a-SiO2 with 4.1 OH/nm², reaction O-H* + O-NbF4* → (O)2NbF3* + HF (later ligand exchange; following O-H* + NbF5 → O-NbF4* + HF; the grafted Nb is bonded to one O and one OH of the surface), periodic surface cell, 1.45 nm²; transition-state theory on ωB97M-V//r²SCAN+rVV10 (remark: r2SCAN+rVV10 missed its lab check on barriers; a lower path may exist; one patch of a glass that a learned potential made; the products lie above the transition state; the saddle may be that of another motion); log10 of the rate constant of crossing the barrier in s⁻¹ (100 °C): -1.5; log10 of the rate constant of crossing the barrier in s⁻¹ (200 °C): 1.7; log10 of the rate constant of crossing the barrier in s⁻¹ (300 °C): 3.8; log10 of the rate constant of crossing the barrier in s⁻¹ (400 °C): 5.3